First-principles data

Task: estimate the r2SCAN+rVV10 result for Ba4SbPO [I4mm].
Answer: elastic tensor component C11 66.7 GPa, elastic tensor component C12 30.2 GPa, elastic tensor component C13 24.2 GPa, elastic tensor component C33 68.5 GPa, elastic tensor component C44 17.2 GPa and elastic tensor component C66 24.2 GPa

Q: What does DFT-r2SCAN give for trigonal magnesium zinc tin fluoride (MgZnSnF6) [P312]?
A: The calculated minimum vertical gap between the valence and conduction bands is 4.37 eV and the calculated SOC-corrected band gap is 4.02 eV.